YZrNbN3 [#11] by r²SCAN => absorption of a small sphere in water (400 to 700 nm) 12 μm²/μm³, absorption of a small sphere in water (700 to 1350 nm) 8.2 μm²/μm³
CoPd6Cu [P4/mmm] by r²SCAN => absorption of a small sphere in water (400 to 700 nm) 15 μm²/μm³, absorption of a small sphere in water (700 to 1350 nm) 3.2 μm²/μm³
SrAu2 [#141] by r²SCAN => absorption of a small sphere in water (400 to 700 nm) 22 μm²/μm³, absorption of a small sphere in water (700 to 1350 nm) 9.4 μm²/μm³
PdCuGa5 [C2/c] by r²SCAN => absorption of a small sphere in water (400 to 700 nm) 8.7 μm²/μm³, absorption of a small sphere in water (700 to 1350 nm) 2.5 μm²/μm³
BaCaAu2 [P63/mmc] by r²SCAN => absorption of a small sphere in water (400 to 700 nm) 34 μm²/μm³, absorption of a small sphere in water (700 to 1350 nm) 6.5 μm²/μm³
BaAg2Bi2 [#11] by r²SCAN+rVV10 => absorption of a small sphere in water (400 to 700 nm) 14 μm²/μm³, absorption of a small sphere in water (700 to 1350 nm) 8.5 μm²/μm³
Ru5AlGe4 [P4/mmm] by r²SCAN => absorption of a small sphere in water (400 to 700 nm) 12 μm²/μm³, absorption of a small sphere in water (700 to 1350 nm) 8.9 μm²/μm³
Ba2Ag3GaAl4 [P-4m2] by r²SCAN => absorption of a small sphere in water (400 to 700 nm) 22 μm²/μm³, absorption of a small sphere in water (700 to 1350 nm) 5.4 μm²/μm³
ZrNbW14 [#65] by r²SCAN => absorption of a small sphere in water (400 to 700 nm) 11 μm²/μm³, absorption of a small sphere in water (700 to 1350 nm) 4.1 μm²/μm³
Sc3RhZn3Ge2 [#189] by r²SCAN => absorption of a small sphere in water (400 to 700 nm) 13 μm²/μm³, absorption of a small sphere in water (700 to 1350 nm) 5.5 μm²/μm³
MgAg2ZnIn [P3m1] by r²SCAN => absorption of a small sphere in water (400 to 700 nm) 11 μm²/μm³, absorption of a small sphere in water (700 to 1350 nm) 7.6 μm²/μm³
ScTa5C4 [#12] by r²SCAN => absorption of a small sphere in water (400 to 700 nm) 14 μm²/μm³, absorption of a small sphere in water (700 to 1350 nm) 4.7 μm²/μm³
Mg4NbRh5 [#123] by r²SCAN => absorption of a small sphere in water (400 to 700 nm) 18 μm²/μm³, absorption of a small sphere in water (700 to 1350 nm) 5.7 μm²/μm³
SrAg5In2 [#71] by r²SCAN => absorption of a small sphere in water (400 to 700 nm) 27 μm²/μm³, absorption of a small sphere in water (700 to 1350 nm) 3.3 μm²/μm³
Ba2Pd6BSb [#166] by r²SCAN => absorption of a small sphere in water (400 to 700 nm) 23 μm²/μm³, absorption of a small sphere in water (700 to 1350 nm) 8.7 μm²/μm³
HfZrPdAu [#99] by r²SCAN => absorption of a small sphere in water (400 to 700 nm) 13 μm²/μm³, absorption of a small sphere in water (700 to 1350 nm) 5.6 μm²/μm³